DFT results

| compound | space group | functional | result |
|---|---|---|---|
| Ba1 Co1 Ga3 | Pm-3m | DFT (r2SCAN) | mean Bader charge on barium atoms 1.00 e; mean Bader charge on cobalt atoms -0.59 e; mean Bader charge on gallium atoms -0.14 e |
| AgCu3S3 | R-3 | DFT (r2SCAN) | real permittivity ε′ at 633 nm 0.94; ε″(633 nm) 0.63 |
| Cs1 O8 S2 Tl1 | R-3 | DFT (r2SCAN) | energy separation between the two highest valence bands 0.00 eV |
| PtAuZn | P2/m | DFT (r2SCAN) | mean ε2 over 800–2500 nm (interband only, no Drude term) 26 |
| pyrite-type OsS2 | - | r2SCAN shifted to the HSE06 gap | α at 589 nm (direct transitions only) 1.3 per μm; ideal solar cell efficiency η (thickness L = 0.5 μm, direct absorption) 10.2 % |
| N2 Ta1 Y1 | Pnma | DFT (r2SCAN) | real permittivity ε′ at 633 nm 2.6; ε″(633 nm) 18 |
| In1 Mg1 | Cm | DFT (r2SCAN) | indium 5s occupation number per atom 1.5; centre of gravity of the occupied In 5s states with respect to the Fermi energy -5.14 eV; indium 5p occupation number per atom 2.6; centre of gravity of the occupied In 5p states with respect to the Fermi energy -3.04 eV |
| Rh6 Sc1 Ti5 | Cmmm | DFT (r2SCAN) | nearest-neighbour Ti–Rh distance 2.61 angstrom; nearest-neighbour Sc–Rh distance 2.77 angstrom |
| LiN3O4·2H2O | C2/c | hybrid DFT (HSE06) | calculated energy band gap 4.76 eV |
| NiPtHfO6 | P42nm | r2SCAN+U | V/N 11.2 Å³/atom |
| Ir2 Pt1 Rh1 | R3m | DFT (r2SCAN) | rhodium 4d density of states at the Fermi energy per eV per rhodium atom 1.34; iridium 5d density of states at the Fermi energy per eV per iridium atom 0.99; platinum 5d density of states at the Fermi energy per eV per platinum atom 1.05 |
| Co1 Np1 O5 Sr1 | C2/c | r2SCAN+U | m*_DOS (electrons) 2.0 m_0; 300 K effective density of conduction-band states N_C 7.3e+19 cm^-3; energy offset of the next same-spin conduction band 0.07 eV; energy of the opposite-spin conduction band minimum above the CBM 0.28 eV; hole mass 3.1 m_0; m*_DOS,h 1.8 m_0 |